Calculated properties

4H-SiC, defect pair of sulfur substituting for carbon and a carbon self-interstitial, 4H polytype, charge +1, spin 1/2, on the hexagonal site of C, about C1 symmetry, nucleus: S with 4 Si at 2.14 to 2.20 Å, part of the defect, 2.68 Å from the atom with the most spin / DD-PBE0 on HSE06 geometries (remark: the isotropic part lacks core polarization) / ³³S Fermi contact hyperfine coupling: 23.6 MHz / anisotropic ³³S hyperfine parameter b (A∥ = a + 2b): 1.74 MHz
diamond-cubic Ge in Fd-3m, S on Ge's site next to a vacancy of Ge, at the measured lattice, charge -1, spin 1/2, about Cs symmetry, nucleus: S with 3 Ge at 2.41 Å, part of the defect, 3.84 Å from the atom with the most spin / DD-PBE0 on HSE06 geometries (remark: probably depends on the cell's size; sensitive to the k-mesh; the isotropic part lacks core polarization) / ³³S Fermi contact hyperfine coupling: -0.13 MHz / anisotropic ³³S hyperfine parameter b (A∥ = a + 2b): 0.45 MHz
β-Ga2O3 in C2/m, S on O's site, charge +3, spin 1/2, on the O site with 3 Ga at a mean 1.91 Å, about C1 symmetry, nucleus: S with 1 O at 1.58 Å and 2 Ga at 2.36 to 2.51 Å, part of the defect and with the most spin / hybrid DFT (HSE06) (remark: this charge is never the stable one; the isotropic part lacks core polarization) / ³³S Fermi contact hyperfine coupling: 29.6 MHz / anisotropic ³³S hyperfine parameter b (A∥ = a + 2b): 67.4 MHz
zinc-blende GaP in F-43m, S on P's site next to a vacancy of Ga, charge 0, spin 1, about C3v symmetry, nucleus: S with 3 Ga at 2.35 Å, part of the defect, 3.81 Å from the atom with the most spin / r²SCAN on HSE06 geometries (remark: the isotropic part lacks core polarization) / ³³S Fermi contact hyperfine coupling: -0.87 MHz / anisotropic ³³S hyperfine parameter b (A∥ = a + 2b): -0.06 MHz